Calculated properties

## Ir-Al compound IrAl [Pm-3m, no. 221], O atoms randomly occupying interstitial sites, 6.1 defects per 100 lattice sites
PBEsol results
remark: a cell changed shape, which a film might not allow; not fully relaxed
ρ_calc: 13.1 g/cc
volume change relative to the perfect crystal with the same number of lattice sites (uncertainty at least 0.5 percentage points): 5.0 %

## low-density amorphous structure of InGaZnO4 at 4.75 grams per cubic centimetre, O atom (bonded to 2 In and 1 Ga; 3.26 Å from the defect) at an O vacancy (charge +2; the missing O was bonded to 3 In and 1 Ga; nearest metals In at 2.4 Å, In at 2.6 Å, Ga at 2.7 Å, In at 3.0 Å and Zn at 3.6 Å)
r2SCAN results
remark: not checked against measurements; a learned potential made the glass; the structure isn't a minimum in HSE06; includes a lasting rearrangement of the glass; without the cell's charged background, about 0.2 eV higher per unit of positive charge; with the core hole its sign may differ
O 1s BE shift (initial state only) vs. mean O BE of the defect-free film: 0.25 eV
initial-state O 1s core-level shift (CLS) from the same atom's binding energy in the pristine structure: 0.60 eV

## Ca-Zn compound CaZn2 [P63/mmc, no. 194], cell and coordinates from the r²SCAN meta-GGA
HSE06 + Boltzmann transport with a constant mean free path results
remark: not checked against measurements
transverse ordinary magnetoresistance Δρ/ρ0 (three-axis mean, B × mean free path = 100 T·nm): 2.6 %
transverse ordinary magnetoresistance Δρ/ρ0 (three-axis mean, B × mean free path = 1000 T·nm): 55 %
orbital LMR at B × MFP = 100 T nm (mean of three axes): 1.0 %
orbital LMR at B × MFP = 1000 T nm (mean of three axes): 16 %

## aqueous cleavage of the Si-O bond of Si(OH)3-OAs(OH)2 (a cluster model of arsenic-doped oxide) by water (helped by H3PO4), microsolvated by 3 extra waters, 1 mol/L etchant, associative route
ωB97M-V/SMD//B3LYP-D4 results
remark: this method missed its lab check
ΔG‡ at 25 °C (maximum rise in G from the reactants or any prior minimum): 73.6 kJ mol⁻¹
log10 of the Eyring rate constant per bond (s⁻¹) at 25 °C and 1 M etchant: -0.1
log10 k_Eyring (second order, per bond, k in L mol⁻¹ s⁻¹, dilute limit, 25 °C): -0.1